Simulation summary

We ran a mean-field microkinetic model on RPBE//rev-vdW-DF2 (worse than guessing on published processes) on thermal ALD of TaN on N-terminated ε-TaN(10-11) from Ta(N(CH3)2)5, then (CH3)3CNH2 (doses: 10 Pa for 2 s then 100 Pa for 10 s, with 5 s purges) (remark: this model missed its lab check; the model lacks some of a nitride's states, so a lack of growth may be false; the model has no sink for the precursor's carbon, so any that stays limits growth; no growth of TaN, with solid C favoured; that may be false, as this functional puts deposition too far uphill) and found that its net N loading per cycle at T = 400 °C is 0.00 atoms/nm² and its net Ta loading per cycle at T = 400 °C is 0.00 atoms/nm².